Calculations on V2Nb3N5 (P-6m2, #187) with PET-OMat-S (machine-learned potential) yield a G_VRH of 212.3 GPa, an aggregate Young's modulus Y (VRH) of 522.6 GPa, a c11 of 599.9 GPa, a c12 of 169.6 GPa, a c13 of 157.4 GPa and a c33 of 754.4 GPa.

Calculations on CuInSn (P6_3mc, #186) with PET-OMat-S (machine-learned potential) yield a G_VRH of 14.46 GPa, an aggregate Young's modulus Y (VRH) of 39.70 GPa, a c11 of 69.79 GPa, a c12 of 49.28 GPa, a c13 of 41.80 GPa and a c33 of 65.41 GPa.

Calculations on AuNi2Si (I4/mcm, #140) with MACE-MPA-0 (machine-learned potential) yield a G_VRH of 49.80 GPa, an aggregate Young's modulus Y (VRH) of 134.1 GPa, a c11 of 214.3 GPa, a c12 of 92.86 GPa, a c13 of 108.4 GPa and a c33 of 270.9 GPa.

Calculations on BaAl2AgGe (I4mm, #107) with PET-MAD-S 1.6 (machine-learned potential) yield a G_VRH of 40.08 GPa, an aggregate Young's modulus Y (VRH) of 97.41 GPa, a c11 of 106.7 GPa, a c12 of 31.12 GPa, a c13 of 37.82 GPa and a c33 of 87.04 GPa.

With PET-OMat-S (machine-learned potential), we obtain for MgCdSi2Sb3P (P1, #1) a G_VRH of 22.96 GPa, an aggregate Young's modulus Y (VRH) of 59.36 GPa, a maximum phonon frequency at Γ (simulation cell) of 414.7 cm^-1, an energy of mixing ΔE_mix (reference states: MgCdSi2P4 and MgCdSi2Sb4, both in space group I-4) of 18.56 meV/atom, a Poisson's ratio (Voigt–Reuss–Hill average) of 0.293 and a longitudinal sound speed in the polycrystalline material of 4.259 km s⁻¹.

Calculations on Na3CuCl4 (I-42m) with PET-OMat-S (machine-learned potential) yield a G_VRH of 2.92 GPa, an aggregate Young's modulus Y (VRH) of 8.39 GPa, a c11 of 24.74 GPa, a c12 of 21.85 GPa, a c13 of 21.89 GPa and a c33 of 23.49 GPa.

With MACE-MPA-0 (machine-learned potential), we obtain for Ba3Bi2O8 (R-3m, #166) a G_VRH of 14.29 GPa, an aggregate Young's modulus Y (VRH) of 39.50 GPa, a c11 of 73.29 GPa, a c12 of 32.49 GPa, a c13 of 45.33 GPa and a c33 of 138.8 GPa.

Calculations on Cs2RbRhF6 (R-3, #148) with r²SCAN (remark: doubtful) yield a G_VRH of 15.61 GPa, an aggregate Young's modulus Y (VRH) of 41.28 GPa, a c11 of 58.85 GPa, a c12 of 24.26 GPa, a c13 of 33.06 GPa and a c33 of 50.03 GPa.

Calculations on YZr3Al8 (P3m1, #156) with PET-OMat-S (machine-learned potential) yield a G_VRH of 78.08 GPa, an aggregate Young's modulus Y (VRH) of 186.5 GPa, a c11 of 214.4 GPa, a c12 of 44.74 GPa, a c13 of 53.23 GPa and a c33 of 184.2 GPa.

With PET-OMat-S (machine-learned potential), we obtain for BaBi2O6 (P-31m, #162) a G_VRH of 27.87 GPa, an aggregate Young's modulus Y (VRH) of 73.21 GPa, a c11 of 139.3 GPa, a c12 of 73.00 GPa, a c13 of 37.12 GPa and a c33 of 69.85 GPa.

With PBEsol, we obtain for TlSiP (R3m) a G_VRH of 34.49 GPa, an aggregate Young's modulus Y (VRH) of 87.59 GPa, a c11 of 108.7 GPa, a c12 of 41.24 GPa, a c13 of 33.10 GPa and a c33 of 140.8 GPa.

Calculations on Li2InBiCl6 (R-3, #148) with SevenNet-l3i5 (machine-learned potential) yield a G_VRH of 6.55 GPa, an aggregate Young's modulus Y (VRH) of 17.18 GPa, a Poisson's ratio (Voigt–Reuss–Hill average) of 0.312, a longitudinal sound speed in the polycrystalline material of 2.792 km s⁻¹, a shear sound speed (polycrystalline) of 1.458 km s⁻¹ and a θD from the mean sound velocity of 156.9 K.

With PET-OMat-S (machine-learned potential), we obtain for IrCoGeSi (Pmn2_1, #31) (remark: doubtful: it relaxed to a cell whose proportions differ from the given one's by over 8%) a G_VRH of 66.50 GPa, an aggregate Young's modulus Y (VRH) of 176.8 GPa, a Poisson's ratio (Voigt–Reuss–Hill average) of 0.329, a longitudinal sound speed in the polycrystalline material of 5.020 km s⁻¹, a shear sound speed (polycrystalline) of 2.533 km s⁻¹ and a θD from the mean sound velocity of 350.0 K.

Calculations on Pd2CuAu (P4/mmm, #123) with PET-OMat-S (machine-learned potential) yield a G_VRH of 32.97 GPa, an aggregate Young's modulus Y (VRH) of 92.11 GPa, a c11 of 178.5 GPa, a c12 of 118.5 GPa, a c13 of 147.2 GPa and a c33 of 160.1 GPa.

With SevenNet-l3i5 (machine-learned potential), we obtain for FeRh3Al2 (P4/mmm) a G_VRH of 44.05 GPa, an aggregate Young's modulus Y (VRH) of 118.6 GPa, a c11 of 201.2 GPa, a c12 of 154.2 GPa, a c13 of 107.6 GPa and a c33 of 118.0 GPa.

With PET-OMAD-S (machine-learned potential), we obtain for Cd2Hg2SSe3 (P3m1) a G_VRH of 14.05 GPa, an aggregate Young's modulus Y (VRH) of 38.69 GPa, a c11 of 71.34 GPa, a c12 of 45.26 GPa, a c13 of 38.65 GPa and a c33 of 82.21 GPa.